DFT results

gas-phase dissociative ionization e⁻ + TeMeBr → TeMe⁺ + Br + 2 e⁻
functional: PBE0-D3(BJ)//ωB97X-D3(BJ)
remark: not checked against measurements
0 K thermochemical threshold energy: 10.54 eV

beta-Ga2O3, (H_i–H_i) defect complex, q = 0, point group Cs
functional: HSE06 at r2SCAN's lattice
remark: the structure may be metastable in r2SCAN
H–H bond length at the defect: 0.739 Å

MoS2–WS2 bilayer stacked AbA–CbC with the upper WS2 layer rotated in plane by 180°, stacking notation starts at the bottom, capitals mark anions, common in-plane lattice imposed on the layers
functional: HSE06 on r2SCAN+rVV10 geometries
remark: not checked against measurements
absolute Γ-point VBM position (referenced to the vacuum above): -5.853 eV
fraction of the VBM state localized on layer 1 from the bottom: 37 %
fraction of the VBM state localized on layer 2 from the bottom: 63 %
K-point conduction-band minimum (CBM) measured from the upper-surface vacuum level: -4.203 eV
share of the CBM partial charge density in layer 1 from the bottom: 100 %
share of the CBM partial charge density in layer 2 from the bottom: 0.00 %

gas-phase dissociative ionization e⁻ + SnEt → Sn⁺ + C2H5 + 2 e⁻
functional: B2GP-PLYP-D3(BJ)//ωB97X-D3(BJ)
remark: not checked against measurements
0 K thermochemical threshold energy: 9.09 eV